Simulation summary

Pt (Fm-3m, #225), close-packed step with a triangular microfacet (type B) between (111) terraces, unreconstructed, one layer high by RPBE on rescaled PBEsol geometries (remark: the same calculation in r2SCAN+rVV10 missed its lab check) => step formation energy β per unit length extrapolated to infinite terrace width from 5.6–15.2 Å wide terraces 52.7 meV/Å
Ni (Fm-3m, #225), [011] step on the (100) surface, unreconstructed, one layer high by r²SCAN+rVV10 on rescaled PBEsol geometries (remark: this method missed its lab check) => step formation energy β per unit length extrapolated to infinite terrace width from 3.7–13.5 Å wide terraces 72.7 meV/Å
WSi2, [001] step on the (110) surface, C11b structure, unreconstructed, one layer high by DFT (PBEsol) (remark: the same calculation in r2SCAN+rVV10 missed its lab check) => step formation energy β per unit length extrapolated to infinite terrace width from 4.5–11.3 Å wide terraces 133.6 meV/Å